1. RuGaSr4O8 in Cmmm: r²SCAN rms displacement at 298 K (Sr, a) 0.084 Å, rms displacement at 298 K (Sr, b) 0.066 Å, rms displacement at 298 K (Sr, c) 0.084 Å, rms displacement at 298 K (Ga, a) 0.059 Å, rms displacement at 298 K (Ga, b) 0.064 Å, rms displacement at 298 K (Ga, c) 0.059 Å
2. BaPt(AsO4)2 in P-3: r²SCAN rms displacement at 298 K (O, c) 0.117 Å, rms displacement at 298 K (O, perpendicular to c) 0.097 Å
3. ZnInAlSe4 in I-4: r2SCAN+rVV10 rms displacement at 298 K (Zn, c) 0.120 Å, rms displacement at 298 K (Zn, perpendicular to c) 0.115 Å, rms displacement at 298 K (In, c) 0.114 Å, rms displacement at 298 K (In, perpendicular to c) 0.106 Å, rms displacement at 298 K (Al, c) 0.099 Å, rms displacement at 298 K (Al, perpendicular to c) 0.110 Å
4. GaMn2MgO6 in P1: r2SCAN+U rms displacement at 298 K (Ga, a) 0.060 Å, rms displacement at 298 K (Ga, b) 0.062 Å, rms displacement at 298 K (Ga, c) 0.063 Å, rms displacement at 298 K (O, a) 0.068 Å, rms displacement at 298 K (O, b) 0.067 Å, rms displacement at 298 K (O, c) 0.071 Å
5. SrB12H12 in P31c: r²SCAN rms displacement at 298 K (Sr, c) 0.114 Å, rms displacement at 298 K (Sr, perpendicular to c) 0.127 Å, rms displacement at 298 K (B, c) 0.119 Å, rms displacement at 298 K (B, perpendicular to c) 0.123 Å, rms displacement at 298 K (H, c) 0.176 Å, rms displacement at 298 K (H, perpendicular to c) 0.184 Å
6. C6H10CdCl4N2 in P21/c: r2SCAN+rVV10 rms displacement at 298 K (Cd, a) 0.138 Å, rms displacement at 298 K (Cd, b) 0.137 Å, rms displacement at 298 K (Cd, c) 0.135 Å, rms displacement at 298 K (C, a) 0.143 Å, rms displacement at 298 K (C, b) 0.171 Å, rms displacement at 298 K (C, c) 0.167 Å
7. CaZrB2O6 in R-3: r²SCAN rms displacement at 298 K (Ca, c) 0.081 Å, rms displacement at 298 K (Ca, perpendicular to c) 0.087 Å, rms displacement at 298 K (Zr, c) 0.073 Å, rms displacement at 298 K (Zr, perpendicular to c) 0.066 Å, rms displacement at 298 K (B, c) 0.083 Å, rms displacement at 298 K (B, perpendicular to c) 0.072 Å
8. ZnPd2PtO6 in Cmmm: r²SCAN rms displacement at 298 K (Pt, a) 0.051 Å, rms displacement at 298 K (Pt, b) 0.050 Å, rms displacement at 298 K (Pt, c) 0.062 Å, rms displacement at 298 K (O, a) 0.068 Å, rms displacement at 298 K (O, b) 0.071 Å, rms displacement at 298 K (O, c) 0.074 Å
9. YLa3Rb4S8 in R-3m: r2SCAN+rVV10 rms displacement at 298 K (S, c) 0.102 Å, rms displacement at 298 K (S, perpendicular to c) 0.098 Å
10. wolframite-type TaInO4: r²SCAN rms displacement at 298 K (In, a) 0.064 Å, rms displacement at 298 K (In, b) 0.067 Å, rms displacement at 298 K (In, c) 0.063 Å, rms displacement at 298 K (Ta, a) 0.059 Å, rms displacement at 298 K (Ta, b) 0.058 Å, rms displacement at 298 K (Ta, c) 0.056 Å
11. BiNa3O4 in P2/c: r²SCAN rms displacement at 298 K (Na, a) 0.112 Å, rms displacement at 298 K (Na, b) 0.113 Å, rms displacement at 298 K (Na, c) 0.114 Å, rms displacement at 298 K (Bi, a) 0.073 Å, rms displacement at 298 K (Bi, b) 0.066 Å, rms displacement at 298 K (Bi, c) 0.062 Å
12. ZnTeO3 in Pbca: r²SCAN rms displacement at 298 K (O, a) 0.101 Å, rms displacement at 298 K (O, b) 0.104 Å, rms displacement at 298 K (O, c) 0.127 Å